Formula; Case; Theory; Nearest-neighbour Ta–Mo distance, charge state 0 [Å]; Nearest-neighbour Ta–Mo distance, charge state -1 [Å]
α-MoTe2; Ta interstitial; r2SCAN+rVV10; 2.63; 2.62